Simulation summary

compound	space group	case	method	remark	result
alpha-Si3N4	-	Fe interstitial defect	HSE06	a lower state may be missing; this method missed its lab check on levels	no-phonon line energy for electron trapping by the defect in charge state +2 4.17 eV; Franck-Condon shift d_FC for capture of an electron by a center of charge +2 0.66 eV; ⟨ħω⟩ (e⁻ capture, initial q = +2) 79 meV; classical barrier for nonradiative electron capture in the +2 charge state 4.62 eV; vertical emission energy for radiative electron capture by the +2 state 3.50 eV; free-to-bound emission linewidth at 300 K (electron capture in charge state +2) 0.56 eV
w-AlN	-	Sr substitutional on Al	HSE06	a lower state may be missing; not checked against measurements	no-phonon line energy for electron trapping by the defect in charge state 0 4.30 eV; Franck-Condon shift d_FC for capture of an electron by a center of charge 0 0.82 eV; ⟨ħω⟩ (e⁻ capture, initial q = 0) 74 meV; lower-bound estimate of the Huang–Rhys parameter S for electron trapping in charge state 0 11.0; classical barrier for nonradiative electron capture in the 0 charge state 3.69 eV; vertical emission energy for radiative electron capture by the 0 state 3.48 eV
HfZrO4	Cmmm	Sc on Hf's site	r²SCAN with HSE06 band edges + a polaron self-interaction correction	this method missed its lab check on levels	no-phonon line energy for electron trapping by the defect in charge state 0 4.68 eV; Franck-Condon shift d_FC for capture of an electron by a center of charge 0 1.27 eV; ⟨ħω⟩ (e⁻ capture, initial q = 0) 51 meV; lower-bound estimate of the Huang–Rhys parameter S for electron trapping in charge state 0 24.8; classical barrier for nonradiative electron capture in the 0 charge state 2.28 eV; free-to-bound emission linewidth at 300 K (electron capture in charge state 0) 0.69 eV
C	Fd-3m	W on C's site	r²SCAN with HSE06 band edges	-	no-phonon line energy for electron trapping by the defect in charge state +1 3.94 eV; Franck-Condon shift d_FC for capture of an electron by a center of charge +1 0.19 eV; ⟨ħω⟩ (e⁻ capture, initial q = +1) 97 meV; lower-bound estimate of the Huang–Rhys parameter S for electron trapping in charge state +1 1.9; classical barrier for nonradiative electron capture in the +1 charge state 18.99 eV; free-to-bound emission linewidth at 300 K (electron capture in charge state +1) 0.32 eV
Si2ON2	Cmc21	Pt substitutional on Si	HSE06	-	ZPL position for hole capture by a center of charge -2 4.00 eV; relaxation energy for hole capture in charge state -2 1.06 eV; average phonon energy for hole capture in charge state -2 71 meV; lower limit of the Huang-Rhys parameter for hole capture at q = -2 14.9; classical energy barrier for hole capture by multiphonon emission at charge -2 2.02 eV; peak emission energy E_em for hole capture at charge -2 (if radiative) 2.93 eV
2H-WSe2	P63/mmc	Al on W's site	r²SCAN+rVV10 with HSE06 band edges	the carriers may be the host's own; this method missed its lab check on levels	no-phonon line energy for electron trapping by the defect in charge state 0 0.94 eV; Franck-Condon shift d_FC for capture of an electron by a center of charge 0 0.07 eV; free-to-bound emission linewidth at 300 K (electron capture in charge state 0) 0.14 eV
zinc-blende GaP	F-43m	W on Ga's site	r²SCAN with HSE06 band edges	-	no-phonon line energy for electron trapping by the defect in charge state +1 1.23 eV; Franck-Condon shift d_FC for capture of an electron by a center of charge +1 0.15 eV; ⟨ħω⟩ (e⁻ capture, initial q = +1) 32 meV; lower-bound estimate of the Huang–Rhys parameter S for electron trapping in charge state +1 4.6; classical barrier for nonradiative electron capture in the +1 charge state 1.96 eV; free-to-bound emission linewidth at 300 K (electron capture in charge state +1) 0.22 eV
baddeleyite (ZrO2)	-	W substitutional on Zr	DD-RSH-CAM	-	ZPL position for hole capture by a center of charge +1 3.47 eV; relaxation energy for hole capture in charge state +1 0.97 eV; average phonon energy for hole capture in charge state +1 80 meV; lower limit of the Huang-Rhys parameter for hole capture at q = +1 12.1; classical energy barrier for hole capture by multiphonon emission at charge +1 1.61 eV; peak emission energy E_em for hole capture at charge +1 (if radiative) 2.50 eV
zinc-blende BP	F-43m	Ta interstitial defect	DD-RSH-CAM	a lower state may be missing; this method missed its lab check on levels	ZPL position for hole capture by a center of charge 0 1.14 eV; relaxation energy for hole capture in charge state 0 0.08 eV; peak emission energy E_em for hole capture at charge 0 (if radiative) 1.06 eV; PL FWHM (300 K, hole capture, initial charge 0) 0.15 eV
tetragonal PbTiO3	-	As substitutional on O, at the 1b Wyckoff position with 1 Ti nearest neighbours, average distance 1.76 Å	r²SCAN with HSE06 band edges	a charge may not be stable; this method missed its lab check on levels	no-phonon line energy for electron trapping by the defect in charge state 0 1.56 eV; Franck-Condon shift d_FC for capture of an electron by a center of charge 0 0.53 eV; ⟨ħω⟩ (e⁻ capture, initial q = 0) 46 meV; lower-bound estimate of the Huang–Rhys parameter S for electron trapping in charge state 0 11.5; classical barrier for nonradiative electron capture in the 0 charge state 0.49 eV; free-to-bound emission linewidth at 300 K (electron capture in charge state 0) 0.44 eV
3C-SiC	F-43m	Co on C's site	r²SCAN with HSE06 band edges	this method missed its lab check on levels	no-phonon line energy for electron trapping by the defect in charge state +2 1.66 eV; Franck-Condon shift d_FC for capture of an electron by a center of charge +2 0.37 eV; ⟨ħω⟩ (e⁻ capture, initial q = +2) 73 meV; lower-bound estimate of the Huang–Rhys parameter S for electron trapping in charge state +2 5.0; classical barrier for nonradiative electron capture in the +2 charge state 1.14 eV; free-to-bound emission linewidth at 300 K (electron capture in charge state +2) 0.41 eV
ferroelectric LiNbO3	R3c	Mo substitutional on Nb	r²SCAN with HSE06 band edges	a charge may not be stable	ZPL position for hole capture by a center of charge 0 3.73 eV; relaxation energy for hole capture in charge state 0 1.00 eV; average phonon energy for hole capture in charge state 0 80 meV; lower limit of the Huang-Rhys parameter for hole capture at q = 0 12.4; classical energy barrier for hole capture by multiphonon emission at charge 0 1.87 eV; PL FWHM (300 K, hole capture, initial charge 0) 0.70 eV
BN	F-43m	Fe substitutional on B	r²SCAN with HSE06 band edges	this method missed its lab check on levels	ZPL position for hole capture by a center of charge -1 3.57 eV; relaxation energy for hole capture in charge state -1 0.40 eV; average phonon energy for hole capture in charge state -1 138 meV; lower limit of the Huang-Rhys parameter for hole capture at q = -1 2.9; classical energy barrier for hole capture by multiphonon emission at charge -1 6.33 eV; PL FWHM (300 K, hole capture, initial charge -1) 0.55 eV
α-Al2O3	R-3c	Cu on Al's site	r²SCAN with HSE06 band edges	this method missed its lab check on levels	no-phonon line energy for electron trapping by the defect in charge state 0 4.90 eV; Franck-Condon shift d_FC for capture of an electron by a center of charge 0 1.03 eV; ⟨ħω⟩ (e⁻ capture, initial q = 0) 84 meV; lower-bound estimate of the Huang–Rhys parameter S for electron trapping in charge state 0 12.3; classical barrier for nonradiative electron capture in the 0 charge state 3.62 eV; free-to-bound emission linewidth at 300 K (electron capture in charge state 0) 0.72 eV
α-CaF2	-	As substitutional on Ca	DD-RSH-CAM	a charge may not be stable	ZPL position for hole capture by a center of charge 0 8.78 eV; relaxation energy for hole capture in charge state 0 3.23 eV; average phonon energy for hole capture in charge state 0 33 meV; lower limit of the Huang-Rhys parameter for hole capture at q = 0 97.1; classical energy barrier for hole capture by multiphonon emission at charge 0 2.38 eV; peak emission energy E_em for hole capture at charge 0 (if radiative) 5.55 eV
B20 RuSi	-	H substitutional on Si	DD-RSH-CAM	an unsure finite-size correction; a charge may not be stable; a less sure level; this method missed its lab check on levels	no-phonon line energy for electron trapping by the defect in charge state -2 0.28 eV; Franck-Condon shift d_FC for capture of an electron by a center of charge -2 0.06 eV; vertical emission energy for radiative electron capture by the -2 state 0.23 eV; free-to-bound emission linewidth at 300 K (electron capture in charge state -2) 0.13 eV
zinc-blende ZnTe	-	Si substitutional on Zn	r²SCAN+rVV10 with HSE06 band edges	a charge may not be stable	no-phonon line energy for electron trapping by the defect in charge state +1 1.26 eV; Franck-Condon shift d_FC for capture of an electron by a center of charge +1 0.42 eV; free-to-bound emission linewidth at 300 K (electron capture in charge state +1) 0.35 eV
rhombohedral YOF	R-3m	Hf on Y's site	HSE06	a charge may not be stable; this method missed its lab check on levels	ZPL position for hole capture by a center of charge 0 5.86 eV; relaxation energy for hole capture in charge state 0 1.17 eV; average phonon energy for hole capture in charge state 0 59 meV; lower limit of the Huang-Rhys parameter for hole capture at q = 0 19.7; classical energy barrier for hole capture by multiphonon emission at charge 0 4.72 eV; peak emission energy E_em for hole capture at charge 0 (if radiative) 4.69 eV
wurtzite ZnO	P63mc	interstitial Co	DD-RSH-CAM	a lower state may be missing; this method missed its lab check on levels	no-phonon line energy for electron trapping by the defect in charge state +3 3.36 eV; Franck-Condon shift d_FC for capture of an electron by a center of charge +3 1.20 eV; ⟨ħω⟩ (e⁻ capture, initial q = +3) 71 meV; classical barrier for nonradiative electron capture in the +3 charge state 0.97 eV; vertical emission energy for radiative electron capture by the +3 state 2.15 eV; free-to-bound emission linewidth at 300 K (electron capture in charge state +3) 0.73 eV
α-GeTe	R3m	Ti substitutional on Ge	HSE06	this method missed its lab check on levels	no-phonon line energy for electron trapping by the defect in charge state +1 0.53 eV; Franck-Condon shift d_FC for capture of an electron by a center of charge +1 0.15 eV; ⟨ħω⟩ (e⁻ capture, initial q = +1) 14 meV; lower-bound estimate of the Huang–Rhys parameter S for electron trapping in charge state +1 10.9; classical barrier for nonradiative electron capture in the +1 charge state 0.25 eV; vertical emission energy for radiative electron capture by the +1 state 0.38 eV
ordered Sc0.125Al0.875N	Cm	Ti substitutional on Al, ordered-alloy cell, site 2a, N coordination number 4, mean interatomic distance to these N atoms 1.91 Å	r²SCAN with HSE06 band edges	this method missed its lab check on levels	ZPL position for hole capture by a center of charge 0 3.76 eV; relaxation energy for hole capture in charge state 0 0.80 eV; average phonon energy for hole capture in charge state 0 80 meV; lower limit of the Huang-Rhys parameter for hole capture at q = 0 10.1; classical energy barrier for hole capture by multiphonon emission at charge 0 2.73 eV; PL FWHM (300 K, hole capture, initial charge 0) 0.62 eV
2H-MoS2	P63/mmc	Hf substitutional on Mo	HSE06	-	ZPL position for hole capture by a center of charge -2 0.73 eV; relaxation energy for hole capture in charge state -2 0.02 eV; peak emission energy E_em for hole capture at charge -2 (if radiative) 0.71 eV; PL FWHM (300 K, hole capture, initial charge -2) 0.08 eV
YAl3N4	Cm	Si substitutional on N, ordered-alloy cell, site 2a, Al coordination number 4, mean interatomic distance to these Al atoms 2.02 Å	DD-RSH-CAM	a lower state may be missing; this method missed its lab check on levels	ZPL position for hole capture by a center of charge -1 2.48 eV; relaxation energy for hole capture in charge state -1 0.61 eV; average phonon energy for hole capture in charge state -1 68 meV; lower limit of the Huang-Rhys parameter for hole capture at q = -1 8.9; classical energy barrier for hole capture by multiphonon emission at charge -1 1.43 eV; peak emission energy E_em for hole capture at charge -1 (if radiative) 1.87 eV
rutile TiO2	P42/mnm	B on O's site	DD-RSH-CAM	an unsure finite-size correction	ZPL position for hole capture by a center of charge +4 3.49 eV; relaxation energy for hole capture in charge state +4 1.22 eV; average phonon energy for hole capture in charge state +4 81 meV; lower limit of the Huang-Rhys parameter for hole capture at q = +4 14.9; classical energy barrier for hole capture by multiphonon emission at charge +4 1.06 eV; peak emission energy E_em for hole capture at charge +4 (if radiative) 2.27 eV